{"formula": "NiMn₂S₂Se", "sg": "P3m1, trigonal", "case": "-2% biaxial strain in the (11-20) plane", "xc": "DFT-PBEsol", "net magnetization [μB/atom]": 1.21}
{"formula": "SrCaMn₂O₆ (strontium calcium manganese oxide)", "sg": "Fm-3m, cubic", "xc": "DFT-PBE", "remark": "not the ground state", "net magnetization [μB/atom]": 0.60}